Simulation summary

cubic ordered Na₀.₇₅Li₀.₂₅I [Pm3̄m] | GGA-PBEsol | elastic Debye temperature: 169.0 K